Computed values

According to PBEsol, the band of the Mo-O stretch of O bonded to Ge and Mo (mixed with the Ge-O stretch of O bonded to Ge and Mo; one mode per cell) at the reacting site after the step O-H* + MoO2Cl2 → O-MoO2Cl* + HCl on Ge(100)-(2×1), with one OH and one H on each dimer, and every OH on the same side of the row (1.3 nm² cell) (remark: the product may have lower forms) has a mean internuclear distance r of the bonds taking part in the stretch of 1.849 Å.
At the r²SCAN+rVV10 level, the band of the symmetric C-H stretch of CH3 bonded to N (2 modes per cell) at the reacting site after the step O-H* + O-Hf(C5H5)(NMe2)2* → (O)2Hf(C5H5)(NMe2)* + HNMe2 (earlier: HfCp(NMe2)3 binds at O-H and loses NMe2 as HNMe2) on a-SiO2 surface at a coverage of 4.1 OH/nm² (1.5 nm² cell) (remark: one small patch, and a learned potential made the glass; the product may have lower forms) shows a mean internuclear distance r of the bonds taking part in the stretch of 1.100 Å and a longitudinal interatomic force constant (Cartesian IFC) of the bond of 27.8 eV/Å².